First-principles data

NH2 on Rh(111) with 7.0 preadsorbed Cl atoms per nm², 1.01 nm² surface supercell by rev-vdW-DF2 => shortest N–Rh bond length between adsorbate and surface 2.01 Å, intra-adsorbate N–H bond length 1.03 Å